First-principles data

[phonons alone in r²SCAN, at 300 K] trigonal Sc3Mg7N2 (space group P-3m1): mean free path of conduction electrons at room temperature with the r2SCAN meta-GGA = 11.6 nm
[r2SCAN meta-GGA] hexagonal TaBeB (space group P-6m2): rms group velocity of electrons at the Fermi energy = 4.64 10⁵ m/s, plasma frequency ω_p along a = 1.70 eV, plasma frequency for light polarized along b = 1.70 eV, ω_p (E ∥ c) = 1.73 eV
[r2SCAN meta-GGA] tetragonal AlSi2 (space group I41/amd): magnetization M = 0.00 μB/atom
[r²SCAN+rVV10] orthorhombic TlSn2Br5 (space group Pna21), (001) surface plane, same orientation, cut at a different position: surface energy = 0.24 J m⁻²
[r²SCAN's bands fitted to HSE06's (with spin-orbit coupling)] Zn2BiSb3 (space group P41), temperature: 600, bands: hse06, carriers: electrons, doping: 19: SOC-included HSE06 gap of the input bands = 1.04 eV
[r2SCAN meta-GGA] AlSBr (space group P213): density = 2.75 g cm⁻³, energy relative to competing phases = 37 meV per atom, atomisation energy per atom = 3.87 eV atom⁻¹
[r²SCAN+rVV10] tetragonal HgCd2BeTe4 (space group P-4m2): magnetization M = 0.00 μB/atom
[GGA-PBEsol] monoclinic MgPdCu2AuBi (space group Cm): density = 10.99 g cm⁻³, energy relative to competing phases = 119 meV per atom, N(E_F) = 0.20 per eV per atom
[r²SCAN+rVV10] cubic GeI2Br2 (space group F-43m): E_form = -0.44 eV atom⁻¹
[r2SCAN meta-GGA] RbAg3Au2 (space group P6/mmm), (21-31) surface: E_vac − E_F = 3.43 eV
[strained cells' stresses (r²SCAN)] tetragonal Sn3O4 (space group P42/mbc), temperature: 900, bands: hse06, carriers: holes, doping: 19: longitudinal elastic modulus (AMSET input) = 91 GPa
[r²SCAN0] monoclinic Ca2Hf3O8 (space group C2/m): cell volume per atom = 14.0 Å³ per atom
[r²SCAN+U] tetragonal Ba2CuMoO6 (space group I4/mmm): E_form = -2.37 eV atom⁻¹
[GGA-PBEsol] Sc2GaAl5 (space group P4/mmm): smallest principal value of the phonon-limited resistivity tensor at room temperature = 7.68 μΩ cm, electrical resistivity anisotropy ratio (max/min) = 1.01, ρ_ph(77 K) from Ziman's resistivity formula = 0.69 μΩ cm, relative temperature coefficient of the electron-phonon resistivity, d(ln ρ)/dT, at room temperature = 0.400 % per K, τ_Drude(300 K) = 19.6 fs, plasma frequency (PBEsol) = 5.70 eV
[r²SCAN+rVV10] RbLiAlF5 (space group C2/c): density = 3.46 g cm⁻³, energy relative to competing phases = 26 meV per atom, atomisation energy per atom = 4.88 eV atom⁻¹
[r²SCAN+rVV10] triclinic (C2H6)(CH4)(HCl)2(PBrF2) (space group P-1), (1-10) surface plane (remark: perhaps lowered by a distortion): surface energy = 0.09 J m⁻²